the gas-phase protolysis SiH(N(CH3)2)3 + N2H4 → SiH(N(CH3)2)2(NHNH2) + HN(CH3)2 was studied in PW6B95-D3(BJ)//ωB97X-D3(BJ) (remark: the same calculation in ωB97M-V missed its lab check on activation energies), where its 298 K activation enthalpy for the singlet channel measured from the separated-reactant asymptote equals 102.5 kJ mol⁻¹.

the gas-phase reaction W(CH3O)2F4 + CH3OH → W(CH3O)3F3 + HF was studied in ωB97M-V//ωB97X-D3(BJ) (remark: this method missed its lab check on activation energies), where its 298 K activation enthalpy for the singlet channel measured from the separated-reactant asymptote equals 47.3 kJ mol⁻¹.

Within r2SCAN-D4//ωB97X-D3(BJ), the gas-phase protolysis Ta((CH3)3CN)(N(CH3)2)3 + (CH3)3CNH2 → Ta((CH3)3CNH)((CH3)3CN)(N(CH3)2)2 + HN(CH3)2 (remark: the same calculation in ωB97M-V missed its lab check on activation energies) is found to have a 298 K activation enthalpy for the singlet channel measured from the separated-reactant asymptote of 6.7 kJ mol⁻¹.

the gas-phase reaction Ti(CH3O)2Br2 + CH3OH → Ti(CH3O)3Br + HBr was studied in PW6B95-D3(BJ)//ωB97X-D3(BJ) (remark: the same calculation in ωB97M-V missed its lab check on activation energies; the saddle lies below the separated products), where its 298 K activation enthalpy for the singlet channel measured from the separated-reactant asymptote equals 6.8 kJ mol⁻¹.